Simulation summary

formula  symmetry  theory  r²SCAN linear thermal expansion coefficient α_c at 300 K [ppm/°C]
Ni4Co2Si3  Pnma  r2SCAN, quasi-harmonic to first order  9.8